Calculated properties

With PBEsol, we obtain for a (0 0 1)-oriented K2Ag2GeS4 surface (space group No. 70) (film thickness 15.5 Å) a surface energy of 0.21 J/m².

Calculations on a (1 0 0)-oriented Ni2AuZn surface (space group No. 119) (film thickness 7.5 Å) with SevenNet-l3i5 (machine-learned potential) yield a surface energy of 1.56 J/m².

Calculations on a (1 0 0)-oriented La4GaSb surface (space group No. 15) (film thickness 8.2 Å) with r²SCAN+SOC yield a surface energy of 1.01 J/m².

Calculations on a (10-10)-oriented MgYPd surface (space group No. 189) (film thickness 6.4 Å) with r2SCAN yield a surface energy of 1.23 J/m².

With HSEsol, we obtain for a (1 0 0)-oriented ThSi2-type USi2 surface (film thickness 7.7 Å) (remark: doubtful: it includes the strain energy of another functional's geometry) a surface energy of 1.78 J/m².

With LDA, we obtain for a (11-20)-oriented Ca2BiSb surface (space group No. 160) (film thickness 9.8 Å) (remark: doubtful: it includes the strain energy of another functional's geometry) a surface energy of 0.74 J/m².

Calculations on the (110) surface of Fe2Pd3Au (space group P4/mmm) (3.9 Å film) with EAM (force field) yield a surface energy of 1.57 J/m².

With r2SCAN, we obtain for a (1 1 0)-oriented HfRuCoAl surface (space group No. 216) (film thickness 6.5 Å) a surface energy of 2.53 J/m².

Calculations on a (1 1 1)-oriented Hf6Al2N surface (space group No. 225) (film thickness 5.0 Å) with r2SCAN yield a surface energy of 1.93 J/m².

Calculations on a (1 0 0)-oriented SrCaTi2O6 surface (space group No. 121) (film thickness 5.4 Å) with PBEsol yield a surface energy of 0.93 J/m².

Calculations on a (1 1 0)-oriented LaOH surface (space group No. 216) (film thickness 6.0 Å) with PBEsol yield a surface energy of 0.83 J/m².

Calculations on a (0 1 0)-oriented PtNi4CuAl4 surface (space group No. 38) (film thickness 7.6 Å) with PET-OMat-S (machine-learned potential) yield a surface energy of 1.73 J/m².

Calculations on a (0001)-oriented Ni surface (space group No. 166) (film thickness 12.0 Å) with r2SCAN yield a surface energy of 2.01 J/m². In the lab, Ni (Fm-3m) shows a mean surface energy of 2.28 J/m².

With SG4, we obtain for a (1 0 0)-oriented Y4SiSe3 surface (space group No. 139) (film thickness 11.4 Å) (remark: doubtful: it includes the strain energy of another functional's geometry) a surface energy of 0.70 J/m².

Calculations on a (0 0 1)-oriented CaSe2O5 surface (space group No. 15) (film thickness 10.7 Å) with BEEF-vdW (remark: doubtful: it includes the strain energy of another functional's geometry) yield a surface energy of 0.26 J/m².

Calculations on the (110) surface of MoNi2Al (space group P4/mmm) (5.7 Å film) with r2SCAN yield a surface energy of 2.35 J/m².

Calculations on a (1 0 0)-oriented MgCd4S5 surface (space group No. 119) (film thickness 4.1 Å) with PBEsol yield a surface energy of 0.40 J/m².

With MS0, we obtain for a (1 1 0)-oriented MgScPtAu surface (space group No. 216) (film thickness 4.6 Å) (remark: doubtful: it includes the strain energy of another functional's geometry) a surface energy of 1.27 J/m².

With SevenNet-l3i5 (machine-learned potential), we obtain for a (1 1 0)-oriented Mg3PdIn surface (space group No. 12) (film thickness 8.3 Å) a surface energy of 0.57 J/m².

With HSE12s, we obtain for a (1 0 1)-oriented HfPd5In4 surface (space group No. 123) (film thickness 9.7 Å) (remark: doubtful: it includes the strain energy of another functional's geometry) a surface energy of 1.42 J/m².

With r2SCAN, we obtain for a (1 1 0)-oriented Hf3Mn2Ag surface (space group No. 123) (film thickness 4.4 Å) (remark: doubtful: it includes the strain energy of another functional's geometry) a surface energy of 1.77 J/m².

Calculations on a (1 0 1)-oriented BaSr2Sc2O6 surface (space group No. 139) (film thickness 8.0 Å) with rigid-ion Morse (force field) yield a surface energy of 0.70 J/m².

With HISS, we obtain for a (0 0 1)-oriented CsBeF3 surface (space group No. 19) (film thickness 12.9 Å) (remark: doubtful: it includes the strain energy of another functional's geometry) a surface energy of 0.11 J/m².

With HSE06, we obtain for a (0 0 1)-oriented rock-salt GaTe surface (film thickness 8.7 Å) (remark: doubtful: it includes the strain energy of another functional's geometry) a surface energy of 0.21 J/m².

Calculations on a (11-20)-oriented Li3YAs2 surface (space group No. 164) (film thickness 12.6 Å) with r2SCAN yield a surface energy of 0.94 J/m².

With r²SCAN+D3(BJ), we obtain for a (0 0 1)-oriented Ba2NbN3 surface (space group No. 15) (film thickness 13.1 Å) (remark: doubtful: it includes the strain energy of another functional's geometry) a surface energy of 0.88 J/m².

Calculations on a (1 0 0)-oriented Rh3Sn4 surface (space group No. 12) (film thickness 6.3 Å) with HSE06 (remark: doubtful: it includes the strain energy of another functional's geometry) yield a surface energy of 1.54 J/m².

Calculations on a (1 1 0)-oriented TiPd4 surface (space group No. 87) (film thickness 8.7 Å) with HSE06 (remark: doubtful: it includes the strain energy of another functional's geometry) yield a surface energy of 1.55 J/m².

Calculations on a (1 1 0)-oriented Y2CuTe surface (space group No. 63) (film thickness 7.9 Å) with WC (remark: doubtful: it includes the strain energy of another functional's geometry) yield a surface energy of 1.25 J/m².

Calculations on the (001) surface of Ta2WO6 (space group P42/mnm) (8.5 Å film) with PBEsol yield a surface energy of 1.97 J/m².

Calculations on a (0 1 0)-oriented GeS2 surface (space group No. 43) (film thickness 15.0 Å) with MACE-MPA-0 (machine-learned potential) yield a surface energy of 0.24 J/m².

With PET-OMat-S (machine-learned potential), we obtain for a (1 0 0)-oriented Cd2Zn3S4Se surface (space group No. 44) (film thickness 7.9 Å) a surface energy of 0.33 J/m².